Computed values

formula; system; theory; remark; result
the reaction HCOOH* + F* → HCOO* + HF* on Ru(0001) precovered with 11.8 F per nm²; 1.02 nm² cell; r²SCAN+rVV10//rev-vdW-DF2; "the same calculation in rev-vdW-DF2 missed its lab check on clean surfaces' barriers; an adsorbed state may be short-lived; only an estimate, as no saddle converged"; reverse activation barrier from the separately adsorbed products 1.21 eV
the reaction Ir(cyclo[CCH2CH2CHCHCH2CH2CH])* → Ir* + cyclo[CCH2CH2CHCHCH2CH2CH]* on Ir(111) precovered with 3.9 N per nm²; 1.03 nm² cell; RPBE//rev-vdW-DF2; "the layer rearranges into a higher form than its reference, and a lower one may exist; a lower path may have been missed; DFT didn't follow the whole path; the saddle is mainly another motion than the bond's breaking"; reverse activation barrier from the separately adsorbed products 1.55 eV
reaction Al(CH3)3* → Al(CH3)2* + CH3* on the Al/Ni termination of NiAl(110) precovered by Cp at 3.7 per nm²; 1.64 nm² cell; optB88-vdW//rev-vdW-DF2; "the same calculation in rev-vdW-DF2 missed its lab check on clean surfaces' barriers; an adsorbed state may be short-lived; the barrier may be too high, as the path starts above the reactants' lowest state; the saddle has no imaginary mode on a rigid slab; the saddle is mainly another motion than the bond's breaking"; reverse activation barrier from the separately adsorbed products 0.88 eV
the reaction CH3CH2OH* → CH2CH2OH* + H* on Mo(110) precovered with 8.9 Cl per nm²; 1.12 nm² cell; RPBE//rev-vdW-DF2; the layer rearranges into a higher form than its reference, and a lower one may exist; "reverse activation barrier from the separately adsorbed products 0.36 eV; ETS relative to the gas-phase reactant 2.82 eV"
transfer of one hydrogen atom from SiH3Cl* to the surface, leaving SiH2Cl*, on NiSi(111) (Ni/Si-terminated, 2.6 preadsorbed PF3/nm²); 1.16 nm² cell; RPBE//rev-vdW-DF2; -; "reverse activation barrier from the separately adsorbed products 1.88 eV; ETS relative to the gas-phase reactant 1.09 eV"
the reaction BH3* + F* → BH2* + HF* on Rh(111) precovered with 11.9 F per nm²; 1.01 nm² cell; rev-vdW-DF2; "this method missed its lab check on clean surfaces' barriers; an adsorbed state may be short-lived; only an estimate, as no saddle converged"; reverse activation barrier from the separately adsorbed products 2.58 eV
the reaction HF* → F* + H* on Si-terminated PtSi(011) (axes b < a < c) precovered with 5.7 F per nm²; 1.58 nm² cell; optB88-vdW//rev-vdW-DF2; "the same calculation in rev-vdW-DF2 missed its lab check on clean surfaces' barriers; the surface itself rearranges; the layer rearranges into a lower form than its reference; an adsorbed state may be short-lived; counts from the reactant's rearranged layer; the top may be too high, as its layer is in a higher form than the reactant's"; reverse activation barrier from the separately adsorbed products 1.69 eV
reaction SiH2SiH2* → 2 SiH2* on Ni-terminated δ-Ni2Si(100) (axes b < a < c) precovered with 13.4 Si per nm²; 1.05 nm² cell; optB88-vdW//rev-vdW-DF2; "the same calculation in rev-vdW-DF2 missed its lab check on clean surfaces' barriers; the barrier may be too high, as the path starts above the reactants' lowest state; the saddle has no imaginary mode on a rigid slab"; "reverse activation barrier from the separately adsorbed products 1.04 eV; coverage-induced shift of the transition-state energy from its clean-surface value, both relative to the gas phase 1.74 eV"